Within SCAN, ScZrTaV [Pmm2] is found to have a calculated energy band gap of 0.0 eV.
TiWNbCo9 intermetallic [#99] was studied in DFT (PBE), where its calculated energy band gap equals 0.0 eV.
Within PET-OMat-S (machine-learned potential), Ru2PtNi [P3m1] is found to have a mean atomic volume of 14 A^3/atom.
Au3PS4 [#31] was studied in AM05+U, where its electron effective mass m* equals 0.46 m0.